Computed values

Calculations on the elementary step Al(CH3)Cl2* + * → AlCl2* + CH3* on Co(0001) with RPBE//rev-vdW-DF2 (remark: the barrier may be far too high, as the path may not begin at the reactant's lowest pose; no saddle, as the path falls straight to the products) yield an apparent activation energy along the proposed path, relative to the reactant in the gas phase of -0.16 eV.
Calculations on the elementary step MoBr4* → MoBr3* + Br* on B-covered Mo(110) with 23.2 preadsorbed B atoms per nm² (surface cell area 1.12 nm²) with optB88-vdW//rev-vdW-DF2 (remark: the same calculation in rev-vdW-DF2 missed its lab check on clean surfaces' barriers; no saddle was found on the path) yield an apparent activation energy along the proposed path, relative to the reactant in the gas phase of -1.42 eV.